## aqueous conversion of [Ce(C3H2O4)2(H2O)4]⁻ (square antiprismatic, doublet, ligand bound by 4 carboxyl O) to [Ce(C3H2O4)2(H2O)3]⁻ (pentagonal bipyramidal, doublet, ligand bound by 4 carboxyl O), balanced by liquid water; ligand, in any protonation state: malonate
r2SCAN-D4/SMD//B3LYP-D4 with no outer waters results
remark: not checked against measurements; Ce's f orbital was held fixed, which can move it by several kJ/mol
change in standard Gibbs free energy at 25 °C: 5.8 kJ/mol

## aqueous conversion of [Pt(C2H6NO)(OH)3(H2O)] (octahedral, singlet, ligand bound by 1 alcohol O and 1 amine N) to [Pt(C2H7NO)(OH)4] (octahedral, singlet, ligand bound by 1 alcohol OH and 1 amine N, protonated at coordinated alcohol O), balanced by liquid water; ligand, in any protonation state: ethanolamine
r2SCAN-D4/SMD//B3LYP-D4 with no outer waters results
remark: not checked against measurements
change in standard Gibbs free energy at 25 °C: 11.0 kJ/mol

## aqueous conversion of [ReO3(C2HO4)(H2O)2] (distorted octahedral, singlet, ligand bound by 1 carboxyl O, protonated at carboxyl O) to [ReO2(C2O4)(OH)(H2O)] (octahedral, singlet, ligand bound by 2 carboxyl O), balanced by liquid water; ligand, in any protonation state: oxalate
ωB97M-V/SMD//B3LYP-D4 with no outer waters results
remark: not checked against measurements
change in standard Gibbs free energy at 25 °C: 3.0 kJ/mol

## aqueous conversion of [La(HSO4)(H2O)7]²⁺ (square antiprismatic, singlet, ligand bound by 1 sulfuryl O, protonated at sulfuryl O) to [La(HSO4)(H2O)8]²⁺ (tricapped trigonal prismatic, singlet, ligand bound by 1 sulfuryl O, protonated at sulfuryl O), balanced by liquid water; ligand, in any protonation state: sulfate
PBE0-D3(BJ)/SMD//B3LYP-D4 with no outer waters results
remark: not checked against measurements
change in standard Gibbs free energy at 25 °C: 5.7 kJ/mol

## aqueous conversion of [WO2(C2HO4)(C2O4)(H2O)]⁻ (distorted octahedral, singlet, ligand bound by 3 carboxyl O, protonated at carboxyl O) to [WO(C2O4)2(OH)]⁻ (octahedral, singlet, ligand bound by 4 carboxyl O), balanced by liquid water; ligand, in any protonation state: oxalate
ωB97M-V/SMD//B3LYP-D4 with no outer waters results
remark: not checked against measurements
change in standard Gibbs free energy at 25 °C: -4.4 kJ/mol

## aqueous conversion of [CuI2(H2O)3] (square pyramidal, doublet) to [CuI2(H2O)4] (octahedral, doublet), mass-balanced with liquid-phase water
PBE0-D3(BJ)/SMD//B3LYP-D4 with no outer waters results
remark: not checked against measurements
change in standard Gibbs free energy at 25 °C: 12.4 kJ/mol

## aqueous conversion of [Sn(C3H2O4)(OH)]⁻ (distorted trigonal pyramidal, singlet, ligand bound by 2 carboxyl O) to [Sn(C3H3O4)(OH)2]⁻ (trigonal pyramidal, singlet, ligand bound by 1 carboxyl O, protonated at carboxyl O), balanced by liquid water; ligand, in any protonation state: malonate
ωB97M-V/SMD//B3LYP-D4 with no outer waters results
remark: not checked against measurements
change in standard Gibbs free energy at 25 °C: 33.3 kJ/mol

## aqueous conversion of [Ce(C3H5O3)(H2O)7]²⁺ (tricapped trigonal prismatic, doublet, ligand bound by 1 alcohol OH and 1 carboxyl O, protonated at coordinated alcohol O) to [Ce(C3H5O3)(H2O)8]²⁺ (capped square antiprismatic, doublet, ligand bound by 1 carboxyl O, protonated at alcohol O), balanced by liquid water; ligand, in any protonation state: L-lactate
LC-ωPBE-D3(BJ)/SMD//B3LYP-D4 with no outer waters results
remark: not checked against measurements
change in standard Gibbs free energy at 25 °C: 13.4 kJ/mol

## aqueous conversion of [WO(C4H4O6)(OH)(H2O)] (distorted square pyramidal, doublet, ligand bound by 1 alcohol O and 1 carboxyl O, protonated at alcohol O and carboxyl O) to [WO(C4H5O6)(OH)2(H2O)2] (octahedral, doublet, ligand bound by 1 carboxyl O, protonated at alcohol O ×2 and carboxyl O), balanced by liquid water; ligand, in any protonation state: L-tartrate
PBE0-D3(BJ)/SMD//B3LYP-D4 with no outer waters results
remark: not checked against measurements
change in standard Gibbs free energy at 25 °C: 11.8 kJ/mol

## the aqueous conversion of [TiF(OH)3(H2O)2]⁻ (distorted octahedral, doublet) to [TiF(OH)3]⁻ (tetrahedral, doublet), balanced by liquid water
r2SCAN-D4/SMD//B3LYP-D4 with no outer waters results
remark: not checked against measurements
change in standard Gibbs free energy at 25 °C: 4.4 kJ/mol

## aqueous conversion of [Y(C3H2O4)(OH)(H2O)4] (pentagonal bipyramidal, singlet, ligand bound by 2 carboxyl O) to [Y(C3H2O4)(OH)(H2O)5] (dodecahedral, singlet, ligand bound by 2 carboxyl O), balanced by liquid water; ligand, in any protonation state: malonate
PBE0-D3(BJ)/SMD//B3LYP-D4 with no outer waters results
remark: not checked against measurements
change in standard Gibbs free energy at 25 °C: 18.9 kJ/mol

## the aqueous conversion of [Ba(HO2)(OH)(H2O)6] (distorted square antiprismatic, singlet, ligand bound by 1 OH, protonated at coordinated O) to [Ba(HO2)(OH)(H2O)5] (dodecahedral, singlet, ligand bound by 1 O and 1 OH, protonated at coordinated O), balanced by liquid water; ligand, in any protonation state: peroxide
LC-ωPBE-D3(BJ)/SMD//B3LYP-D4 with no outer waters results
remark: not checked against measurements
change in standard Gibbs free energy at 25 °C: -13.5 kJ/mol

## the aqueous conversion of [In(C4H4O6)(OH)(H2O)4] (octahedral, singlet, ligand bound by 1 carboxyl O, protonated at alcohol O ×2) to [In(C4H4O6)(OH)(H2O)3] (octahedral, singlet, ligand bound by 1 alcohol OH and 1 carboxyl O, protonated at alcohol O and coordinated alcohol O), balanced by liquid water; ligand, in any protonation state: L-tartrate
LC-ωPBE-D3(BJ)/SMD//B3LYP-D4 with no outer waters results
remark: not checked against measurements
change in standard Gibbs free energy at 25 °C: 0.4 kJ/mol

## the aqueous conversion of [GaBr2(H2O)4]⁺ (octahedral, singlet) to [GaBr2(H2O)3]⁺ (trigonal bipyramidal, singlet), balanced by liquid water
LC-ωPBE-D3(BJ)/SMD//B3LYP-D4 with no outer waters results
remark: not checked against measurements
change in standard Gibbs free energy at 25 °C: 0.2 kJ/mol

## aqueous conversion of [Mg(SO4)(OH)(H2O)4]⁻ (octahedral, singlet, ligand bound by 1 sulfuryl O) to [Mg(SO4)(OH)(H2O)3]⁻ (trigonal bipyramidal, singlet, ligand bound by 1 sulfuryl O), balanced by liquid water; ligand, in any protonation state: sulfate
LC-ωPBE-D3(BJ)/SMD//B3LYP-D4 with no outer waters results
remark: not checked against measurements
change in standard Gibbs free energy at 25 °C: -5.9 kJ/mol

## aqueous conversion of [WCl(OH)5]²⁻ (octahedral, triplet) to [WOCl(OH)3]²⁻ (trigonal bipyramidal, singlet), mass-balanced with liquid-phase water
LC-ωPBE-D3(BJ)/SMD//B3LYP-D4 with no outer waters results
remark: not checked against measurements
change in standard Gibbs free energy at 25 °C: 59.9 kJ/mol